Crystal & Space group & Method & Plasma energy [eV] & Square root of the mean-square Fermi velocity [×10⁵ m/s] & Figure of merit ρ$_{0λ}$ [×10⁻¹⁶ Ω m²] & min. plasma freq. [eV] & Largest principal plasma frequency [eV] & Product of resistivity and electron mean free path along the most favourable axis [×10⁻¹⁶ Ω m²] \\
\hline
Mn$_3$TeS$_8$ & R-3m & r²SCAN+rVV10 & 1.50 & 2.74 & 63.7 & 1.26 & 1.61 & 56.9 \\